Compound & Space group & Method & Result \\
\hline
tetragonal ordered Hf0.5Zr1.5Pd3Ag & I4mm, No. 107 & SevenNet-0 (machine-learned potential) & volume 17.9 Å³/atom \\
C16 Zr2Ni & - & MACE-MPA-0 (machine-learned potential) & lowest optical phonon at the zone centre (negative if imaginary) 81.08 cm⁻¹ \\